Simulation summary

Within SevenNet-0 (machine-learned potential), orthorhombic Co2PtNi (space group Pmmm, no. 47) is found to have a formation energy of -0.01 eV per atom.
Within GGA-PBE, trigonal CoNiAs2 (space group P-3m1, no. 164) (remark: doubtful) is found to have a formation energy of -0.23 eV per atom.
Within GGA-PBEsol, MgCdZn2O4 (space group R3m) is found to have a formation energy of -1.64 eV per atom.
tetragonal Li3PS2Se2 (space group P-42_1m, no. 113) was studied in LDA (remark: doubtful: it includes the strain energy of another functional's geometry), where its formation energy equals -0.91 eV per atom.
trigonal InGaSeTe (space group P3m1, no. 156) was studied in LDA, where its formation energy equals -0.38 eV per atom.
Within GGA-PBEsol, Ta2VC3 (space group Immm) is found to have a formation energy of -0.60 eV per atom.
LaSi2NbO8 (space group I-4m2) was studied in GGA-PBE (remark: doubtful: it includes the strain energy of another functional's geometry), where its formation energy equals -2.79 eV per atom.
rhombohedral GaAlO3 (space group R32, no. 155) was studied in GGA-PBEsol (remark: doubtful: it includes the strain energy of another functional's geometry), where its formation energy equals -2.48 eV per atom.
Within GGA-PBE, monoclinic Ga6PAs2Sb3 (space group Pm, no. 6) is found to have a formation energy of -0.23 eV per atom.
Within LDA, an atomically thin sheet of monoclinic WMoTe4 (space group C2/m, no. 12) (1 monolayer) (remark: doubtful: it includes the strain energy of another functional's geometry) is found to have a formation energy of -0.14 eV per atom.
A sheet of PdTa2S3Se3 (space group Cm) (1 layer) was studied in PBE+D3(BJ), where its formation energy equals -0.72 eV per atom.
HfZr2Ti2N5 (space group R3m) was studied in GGA-PBEsol, where its formation energy equals -1.93 eV per atom.
monoclinic VSn2S6 (space group C2/m, no. 12) was studied in PET-OMat-S (machine-learned potential) (remark: doubtful: it includes the strain energy of another functional's geometry), where its formation energy equals -0.44 eV per atom.
Within MACE-MPA-0 (machine-learned potential), FeCoSeTe (space group Pmm2) (remark: doubtful: it includes the strain energy of another functional's geometry) is found to have a formation energy of -0.18 eV per atom.
tetragonal K5NaAu2O2 (space group I4/mmm, no. 139) was studied in GGA-PBEsol, where its formation energy equals -0.71 eV per atom.
Within GGA-PBE, monoclinic Na2Au2PbGe (space group Cm, no. 8) is found to have a formation energy of -0.28 eV per atom.